Computed values

formula  space group  theory  remark  result
Ta3Nb2Fe2  No. 139  DFT (r2SCAN)  -  5d orbital population per Ta atom (occupied states) 4.0; normalized first moment of the occupied Ta 5d projected density of states about EF -2.42 eV; 4d orbital population per Nb atom (occupied states) 4.4; normalized first moment of the occupied Nb 4d projected density of states about EF -1.90 eV; 3d orbital population per Fe atom (occupied states) 6.8; normalized first moment of the occupied Fe 3d projected density of states about EF -2.18 eV
NiMoO4 (nickel molybdate)  No. 63  r²SCAN+U  -  linear pressure coefficient of Eg -19.1 meV/GPa; theoretical band gap volume deformation potential 1.35 eV; theoretical rate of change of the minimum vertical gap with the natural logarithm of volume 0.78 eV; logarithmic volume derivative of the magnetic moment 0.05; bulk modulus (K) 70.5 GPa
Y4IrTe2Se  P2/m  hybrid DFT (HSE06)  -  maximum absolute site-projected moment within Y spheres 0.11 μB
LiYSiO4  Pnma  hybrid DFT (HSE06)  -  theoretical smallest valence-to-conduction band separation at the same k-point 6.68 eV; theoretical Eg^SOC 6.64 eV
In2AlSe4  No. 121  r²SCAN+rVV10  -  mean Bader atomic volume of indium 22.3 Å3; mean Bader atomic volume of aluminum 6.5 Å3; mean Bader atomic volume of selenium 36.8 Å3
La2Ag2O2TeSe  No. 99  GW (G₀W₀@r²SCAN)  -  theoretical bandgap energy 2.2 eV
NiRh3Se8  No. 12  r²SCAN+rVV10  -  unscreened plasma energy of the conduction electrons 3.59 eV; lowest of the three principal unscreened plasma energies 3.00 eV; lowest-energy plasmon 21.51 eV; solar absorptivity of the opaque material 44 %; daylight transmittance of a 10 nm film 26 %; width of the hyperbolic frequency range 0.00 eV
Ni3Mo2O8(TeO3)  C2/m  r²SCAN+U  -  me* 15.00 m0
Ba5In  No. 12  DFT (r2SCAN)  -  Ba 5d projected DOS at the Fermi level (states/eV per Ba atom) 0.76; In 5s projected DOS at the Fermi level (states/eV per In atom) 0.034; In 5p projected DOS at the Fermi level (states/eV per In atom) 0.57
Sc3In3TiSe8  R-3m  r²SCAN+rVV10  metallic, and in good metals electrons carry most of the heat  ratio of bulk to shear moduli (K/G) 1.41; longitudinal acoustic velocity 3.91 km s⁻¹; transverse speed of sound 2.36 km s⁻¹; Debye sound velocity vD 2.61 km s⁻¹; Debye temp. 265 K; lower limit of lattice thermal conductivity 0.56 W/m-K
Na2PdF5  No. 12  r²SCAN shifted to the HSE06 gap  -  index of refraction at 589 nm along a principal axis tilted 51° from a 1.54; refractive index at 589 nm at 15° to the c axis 1.57; refractive index along the b axis at 589 nm 2.86
C9H19BN4O5  No. 9  hybrid DFT (HSE06)  -  theoretical smallest valence-to-conduction band separation at the same k-point 5.83 eV; theoretical Eg^SOC 5.80 eV
CaScAlSiO6  P21/c  DFT (r2SCAN)  -  hole effective mass at 20 degrees from the direction perpendicular to the bc plane 3.2 m0; mh* along b 8.7 m0; mh at 20° to [001] 16 m0
Ru4Ir3  No. 176  DFT (r2SCAN)  -  CIELAB lightness L* 86; a* coordinate in CIELAB color space -2; color parameter b* -3; C* 3
MgNiSn2  Cmmm  DFT (r2SCAN)  -  abs(CQ) for Ni 8.86 MHz; maximum nickel nuclear quadrupole resonance (NQR) frequency 4.47 MHz; electric field gradient Vzz at Sn -12.1 ×10²¹ V/m²; EFG asymmetry parameter η at the Sn site 0.13
Y2TiRh4As3  No. 115  DFT (r2SCAN)  -  plasma energy 2.05 eV; root-mean-square Fermi velocity 2.20 ×10⁵ m/s; product of electrical resistivity ρ and carrier mean free path λ 28.0 ×10⁻¹⁶ Ω m²; ħω_p,min 2.00 eV; maximum Drude plasma frequency 2.08 eV; ρ0λ along the best axis 27.8 ×10⁻¹⁶ Ω m²
double perovskite Cs2AgAuCl6  No. 139  r²SCAN+rVV10  -  3p orbital population per Cl atom (occupied states) 5.5; normalized first moment of the occupied Cl 3p projected density of states about the VBM -2.65 eV
CaInGaBi  No. 47  r²SCAN+rVV10  -  mean Bader charge on calcium atoms 1.33 e; mean Bader charge on indium atoms -0.15 e; mean Bader charge on gallium atoms -0.35 e; mean Bader charge on bismuth atoms -0.83 e
IrZnSn4  No. 12  DFT (r2SCAN)  -  theoretical Eg^SOC 0.00 eV
V2CSb  No. 166  DFT (r2SCAN)  -  atomic volume 14 Å3/atom
Tl2PdF6  P-3m1  DFT (r2SCAN)  -  G 11.9 GPa; Young's modulus (Y) 31.9 GPa; Poisson coefficient 0.34; calculated density 7.30 g/cm³; bulk modulus (K) 31.8 GPa; universal anisotropy index (5G_V/GR + KV/KR − 6) 0.37
CsSm2CuSe4  No. 63  r²SCAN+rVV10  -  dNN(Cu–Se) 2.46 angstrom; dNN(Sm–Se) 2.86 angstrom; dNN(Cs–Se) 3.42 angstrom
BaMnP2S8  P-3  hybrid DFT (HSE06)  -  theoretical bandgap energy 0.6 eV
Sr6NiCu  No. 163  DFT (r2SCAN)  -  formation energy per atom 0.0 eV per atom